First-principles data

| crystal | case | theory | remark | ΔETS relative to the clean surface (gas-phase reference for both) [eV] |
|---|---|---|---|---|
| H2(ad) → 2 H(ad) on the Me-amd-precovered Ru(10-15) surface, 2.4 Me-amd per nm² | 1.69 nm² cell, Me-amd: N,N'-dimethylacetamidinate | RPBE//rev-vdW-DF2 | the clean surface's cell may differ in width | 0.86 |
| MoCl4(ads) → MoCl3(ads) + Cl(ads) on Mo(110) at a CO precoverage of 10.7 nm⁻² | simulation cell of 1.12 nm² in the surface plane | rev-vdW-DF2 | this method missed its lab check on clean surfaces' barriers; the saddle has no imaginary mode on a rigid slab; it binds differently on the clean surface | 4.59 |
| the reaction N2H4* → NH2NH* + H* on Rh(111) precovered with 2.5 Me-amd per nm² | 1.57 nm² cell, Me-amd: N,N'-dimethylacetamidinate | optB88-vdW//rev-vdW-DF2 | the same calculation in rev-vdW-DF2 missed its lab check on clean surfaces' barriers; the clean surface's cell may differ in width | 0.18 |